Simulation summary

hexagonal close-packed Zr
functional: r2SCAN meta-GGA
compression modulus: 95 GPa
lab value: bulk modulus = 89.8 GPa (hcp, polycrystal, 298 K)